Q: What does r2SCAN+rVV10 give for the reaction Ru(EtCp)2 → C14H17Ru* + H* (by C-H scission; Ru(EtCp)2 = bis(ethylcyclopentadienyl)ruthenium) at a full inhibitor layer of pivalic acid (bound by tBuCOOH → C5H9O2* + ½ H2; 3.8 per nm²) on bare (0001) face of ruthenium (1.57 nm² cell) (remark: an unconfirmed saddle; the inhibitors move aside, over an unknown barrier)?
A: The reacting C-H distance at the transition state is 1.64 Å, the reacting H-Ru distance at the transition state is 1.71 Å and the reacting C-Ru distance at the transition state is 2.34 Å.